DFT results

lead diffusion in bulk face-centered cubic rhodium by r²SCAN (remark: this method missed its lab check) → relative energy of substitutional Pb, referenced to the most stable Pb state there 0.00 eV, energy of the Pb–vacancy complex on Rh sites above the most stable Pb configuration there 1.30 eV